Simulation summary

At the hybrid DFT (HSE06) level, Ni on the Al site in rhombohedral perovskite AlLaO₃ (net spin moment: 1 μB for charge 0, 2 μB for charge -1) shows a mass-weighted atomic displacement between the relaxed 0 and -1 charge states of 2.35 amu^½ Å and a maximum ionic displacement between the 0 and -1 charge states of 0.14 angstrom. According to DD-r2SCAN, the P-H pair (P_Si–Hᵢ) in low quartz (O₂Si) (total magnetic moment 1 μB for q = +1 and 0 μB for q = 0, metastable configuration at q = +1) (remark: one charge is never the lowest (negative U)) has a mass-weighted atomic displacement between the relaxed +1 and 0 charge states of 4.46 amu^½ Å and a maximum ionic displacement between the +1 and 0 charge states of 0.77 angstrom. At the DFT (r2SCAN) level, the N-N pair (N_O–N_O) in monoclinic HfO₂ (first O site 3-coordinate by Hf, mean 2.08 Å, second O site 3-coordinate by Hf, mean 2.08 Å, spin-only moments 1 μB (charge +3) and 2 μB (charge +2), charge +3 in a higher-lying local minimum) (remark: it has rearranged away from the named sites; the spin is unsure) shows a mass-weighted atomic displacement between the relaxed +3 and +2 charge states of 2.65 amu^½ Å and a maximum ionic displacement between the +3 and +2 charge states of 0.14 angstrom. At the hybrid DFT (HSE06) level, the P-H pair (P_N–Hᵢ) in wurtzite GaN (space group P6₃mc) (total magnetic moment 1 μB for q = 0 and 0 μB for q = -1, metastable configuration at q = -1) (remark: one charge is never the lowest (negative U)) shows a mass-weighted atomic displacement between the relaxed 0 and -1 charge states of 2.34 amu^½ Å and a maximum ionic displacement between the 0 and -1 charge states of 0.52 angstrom. At the DD-r2SCAN level, P on the Al site in wurtzite AlN (space group P6₃mc) (net spin moment: 1 μB for charge -3, 0 μB for charge -4) (remark: one charge is never the lowest (negative U); an unsure charge correction) shows a mass-weighted atomic displacement between the relaxed -3 and -4 charge states of 1.49 amu^½ Å and a maximum ionic displacement between the -3 and -4 charge states of 0.21 angstrom. At the hybrid DFT (HSE06) level, H interstitial close to the Ge(001)/Al₂O₃ interface (2.2 Å into the amorphous Al2O3 from interface 2, the lower (001) face of Ge against Al2O3, bonded to 1 O at charge +1, bonded to 1 O at charge -1) (remark: one site in one model; a metastable level; the H stays a proton, with its electrons on the stack's own atoms; this method missed its lab check; includes rebonding) shows a ΔQ between the relaxed geometries of charge states 0 and -1 of 12.3 amu^½ Å. According to DFT (r2SCAN), Sb on Si's site next to Te on Si's site in diamond cubic Si (space group Fd-3m) (net spin 1 μB at charge +2 and 0 μB at charge +1) (remark: it has rearranged away from the named sites; the pair isn't bound at some charges) has a mass-weighted atomic displacement between the relaxed +2 and +1 charge states of 12.29 amu^½ Å and a maximum ionic displacement between the +2 and +1 charge states of 0.86 angstrom. At the DFT (r2SCAN) level, Mo on the Si site in beta-CSi (net spin moment: 1 μB for charge +1, 2 μB for charge 0) shows a mass-weighted atomic displacement between the relaxed +1 and 0 charge states of 0.56 amu^½ Å and a maximum ionic displacement between the +1 and 0 charge states of 0.05 angstrom.